formula & space group & system & method & remark & result \\
\hline
C & Fd3̄m & substitutional Zn atom & DD-RSH-CAM & - & emission width at 300 K (hole capture at charge -2) 0.31 eV \\
amorphous 1:1:4 indium-gallium-zinc oxide & - & O atom (bonded to 1 Ga and 3 Zn; 2.92 Å from the defect) at an O vacancy (charge 0; the missing O was bonded to 2 Ga and 1 Zn; nearest metals Ga at 1.4 Å, Ga at 1.6 Å, Zn at 1.7 Å, Ga at 3.1 Å and Ga at 3.5 Å) & LAK on r²SCAN geometries & such values missed their lab check; a learned potential made the glass & quadrupole coupling C_Q of ¹⁷O -2.42 MHz \\
B2 OsAl & - & r2SCAN structure & r²SCAN + Boltzmann transport with a constant relaxation time & this method missed its lab check on Hall coefficients for a constant mean free path & ordinary weak-field Hall coefficient at 295 K (negative if electron-like) 1.53 ×10⁻¹⁰ m³/C \\
RuAl & Pm-3m & randomly placed interstitial H atoms, 2.8 per 100 lattice sites, atoms at rest, averaged over directions & LDA + Kubo-Greenwood on PBEsol geometries & not checked against measurements; the extrapolation to zero broadening is over 20% unsure & residual resistivity 2.2 μΩ cm; residual resistivity per defect concentration 0.78 μΩ cm per % of sites \\
substitutional defect Br_S in an unsupported 1T-HfS₂ sheet one monolayer thick & - & - & r²SCAN+rVV10 & a shallow level, mostly set by the cell's size; depends on the cell's size; such values missed their lab check & transition level above valence band (+1/0) 1.39 eV; transition level below conduction band (+1/0) 0.24 eV; transition level relative to the vacuum level (+1/0) -5.32 eV \\
B3 AlAs & - & Bi dopant on an As site & HSE06 hybrid DFT & - & distance from the Bi atom to its nearest neighbour, Al (charge +1) 2.64 Å; displacement of the Bi atom from the lattice site (charge +1) 0.07 Å; distance from the Bi atom to its nearest neighbour, Al (charge 0) 2.62 Å; displacement of the Bi atom from the lattice site (charge 0) 0.00 Å \\
amorphous InGaZnO₄ cooled from the melt at 3 K/ps & - & 12 non-hydroxyl O atoms (those within 4 Å of the defect) at interstitial H (charge -1; as a hydroxyl; nearest metals Zn at 2.4 Å, Ga at 2.5 Å, In at 2.6 Å, In at 2.7 Å and Zn at 3.0 Å) & r2SCAN meta-GGA & not checked against measurements; a learned potential made the glass; it may ionize in a larger cell; metals trap two of the electrons, and in HSE06 such forms are almost never as stable as charge +1; includes a lasting rearrangement of the glass; without the cell's charged background, about 0.2 eV higher per unit of positive charge & mean initial-state O 1s binding-energy shift (relative to the same atoms without the defect) 0.23 eV \\
hydroxylated monoclinic ZrO2(-111), with 2.3 terminal OH, 2.3 bridging OH and 2.3 H2O per nm² & - & reaction O-H* + SiMe3(NMe2) → O-SiMe3* + HNMe2 (first ligand exchange), 1.33 nm² cell & r²SCAN+rVV10 & - & change in the cell's outward dipole (after the step, with any gaseous product gone, from the surface before the step) 0.19 e Å \\
wurtzite GaN & P6₃mc & Ga vacancy neighboring a Si dopant on a Ga site, charge -2, atom: N with 3 Ga at 1.84 to 1.85 Å, 2.1 Å from the defect & PBEsol ΔSCF on r²SCAN geometries & such values missed their lab check & core-level N 1s binding-energy shift (relative to the perfect crystal) -2.12 eV \\
S substituting for Ni at the coincidence interface of Pnma NiSi(010) with Ta-terminated WC-type TaN(0001) & - & one solute atom per 1.42 nm², matched at 5:19 surface cells, rotated by 7.4°, TaN strained by 3.5% and -3% & r2SCAN meta-GGA & this method missed its lab check; an idealized interface, with no sites tried inside the TaN; the host has moments that may be an artifact; the conductor would break within itself first & Rice-Wang change in the work of separation per solute atom (negative if embrittling) (solute on the TaN fracture surface) -3.80 eV; change in the work of separation per area (solute on the TaN fracture surface) -0.43 J/m² \\
the gas-phase dissociation CBrI⁺ → CBr⁺ + I & - & - & ωB97M-V//ωB97X-D3(BJ) & not checked against measurements & dissociation energy at 0 K 2.14 eV \\
monoclinic HfO₂(1̄11) hydroxylated to 2.3 bridged and 2.3 terminal OH groups/nm² & - & surface Hf atom (bonded to 6 O, and to N of the adsorbate; 1.7 Å below the adsorbate-free surface's top heavy atom; one of 2 alike) beside intact adsorbed Hf(NMe2)4, coverage 0.76 per nm² & PBEsol ΔSCF on r²SCAN+rVV10 geometries & its lab check passed, but had no case like this; at best metastable, as a reacted form is lower; less sure for a transition metal in a compound & core-level Hf 4f7/2 binding-energy shift (relative to the substrate's own line) -0.06 eV \\
non-crystalline In-Ga oxide of metal composition In:Ga = 1:1 & - & O atom (bonded to 3 Ga at 1.84 to 2.00 Å), defect-free, quenched sample 4 & r2SCAN meta-GGA & such values missed their lab check; a learned potential made the glass & quadrupole coupling C_Q of ¹⁷O 4.06 MHz; field-gradient asymmetry η 0.70 \\
YRh2Si2 & I4/mmm & averaged over orientations, single crystal with fully diffuse surfaces & RPBE + a Boltzmann size-effect model & not checked against measurements; its bulk resistivity comes from a calculation that missed its lab check & thin-film resistivity at 295 K (5 nm thick) 40.1 μΩ cm; thin-film resistivity at 295 K (10 nm thick) 31.5 μΩ cm; thin-film resistivity at 295 K (20 nm thick) 26.9 μΩ cm; thin-film resistivity at 295 K (50 nm thick) 24.2 μΩ cm \\
the reaction Ru(CH2CHCHCH2)(CO)3(g) + 9/16 chd(g) → Ru(s) + 15/16 C6H6(g) + 13/16 CH2CHCHCH2(g) + 3/2 CO2(g) & - & chd: 1,3-cyclohexadiene & r²SCAN+rVV10//rev-vdW-DF2 & this method missed its lab check, putting depositions too far uphill & electronic reaction energy -1.05 eV; reaction free energy with each gas at 1 bar (200 °C) -2.00 eV; reaction free energy with each gas at 1 bar (300 °C) -2.20 eV; reaction free energy with each gas at 1 bar (400 °C) -2.39 eV \\
the reaction SiH2* → SiH* + H* on Si-terminated HfSi(210) (axes b < c < a) & - & - & harmonic transition-state theory on RPBE//rev-vdW-DF2 & - & log10 of the forward rate constant in s⁻¹ (200 °C) 7.8; log10 of the forward rate constant in s⁻¹ (300 °C) 8.8; log10 of the forward rate constant in s⁻¹ (400 °C) 9.5; log10 of the backward rate constant in s⁻¹ (300 °C, per site at unit coverages) 11.7 \\
Ni adatom on a free-standing 1H-MoS₂ monolayer with a single top-side S vacancy, biaxially stretched by 6% & - & - & RPBE on r²SCAN+rVV10 geometries & the same calculation in r2SCAN+rVV10 missed its lab check & binding energy (at its deepest site, against the free atom, positive if bound) 4.16 eV; energy relative to the free atom (at the transition state for passing through) -2.66 eV; energy relative to an adatom on the pristine sheet (at its deepest site) -1.30 eV; energy relative to an adatom on the pristine sheet (at the transition state for passing through) 0.20 eV \\
bare Cu(111) & - & C atom (bonded to 3 F and C) of intact adsorbed CF3COOH, coverage 1.14 per nm² & RPBE ΔSCF on r²SCAN+rVV10 geometries & not checked against measurements; a charge-transfer final state, so the main line may lie higher & core-level C 1s binding-energy shift (relative to C bonded to 3 F and C in gaseous CF3COOH, after adding the adsorbate-free surface's work function) -1.97 eV \\
non-crystalline Ga-Zn oxide of metal composition Ga:Zn = 1:5 & - & O atom (bonded to 1 Ga and 3 Zn; to 2 Ga and 2 Zn without the defect; 2.19 Å from the defect) at an O vacancy (charge +2; the missing O was bonded to 1 Ga and 3 Zn; nearest metals Zn at 2.1 Å, Zn at 2.2 Å, Zn at 2.3 Å, Ga at 2.4 Å and Zn at 3.5 Å) & LAK on r²SCAN geometries & such values missed their lab check; a learned potential made the glass; includes a lasting rearrangement of the glass & quadrupole coupling C_Q of ¹⁷O 3.54 MHz \\
gas-phase dissociative ionization e⁻ + GaMe3(NHMe2) → GaMe2(NHMe2)⁺ + CH3 + 2 e⁻ & - & - & ωB97M-V//ωB97X-D3(BJ) & not checked against measurements & thermochemical threshold energy at 0 K 8.09 eV \\
reactant complex of the gas-phase oxidative addition Ru(tmm)(CO)2 + CH4 → RuH(CH3)(tmm)(CO)2 & - & singlet; tmm: trimethylenemethane & ωB97X-D3(BJ) & - & entropy at 298 K and 1 bar relative to the separated reactants -118.3 J/(mol K); total Hirshfeld charge on the first reactant's atoms -0.05 e \\
α-cristobalite SiO₂(101) surface with 4.9 single silanol groups per nm² & - & C atom (in C4H15HfN2O3Si; bonded to 3 H and N; C-N 1.45 Å) of the adsorbed product of the step Hf-O-H* + SiH(NMe2)3 → Hf-O-SiH(NMe2)2* + HNMe2 (earlier: HfCl4 binds at O-H and loses Cl as HCl, then H2O replaces the grafted group's Cl with OH, releasing HCl (three times)), coverage 0.61 per nm² & PBEsol ΔSCF on r²SCAN+rVV10 geometries & not checked against measurements; the product may have lower forms & core-level C 1s binding-energy shift (relative to C bonded to 3 H and N in gaseous SiH(NMe2)3) -0.15 eV \\
the reaction cyclo[C(CH2CH3)CH2CH2CHCH]* → EtCpH* + H* on Rh(211) & - & EtCpH: 1-ethylcyclopentadiene & rev-vdW-DF2 & this method missed its lab check & activation barrier from the adsorbed reactant 0.18 eV \\
B4 ZnO & - & H at an interstitial site neighboring a Cu dopant on a Zn site, charge +1, spin 1/2, about Cs symmetry, nucleus: O with 1 Cu at 1.90 Å and 3 Zn at 2.02 Å, 1.9 Å from the atom with the most spin & PBEsol on HSE06 geometries & - & isotropic ¹⁷O hyperfine coupling a -34.2 MHz; axial ¹⁷O hyperfine coupling b (A∥ = a + 2b) -22.9 MHz; quadrupole coupling eQVzz/h of ¹⁷O -3.33 MHz; net spin on the atom (in its Voronoi cell) 0.141 electrons \\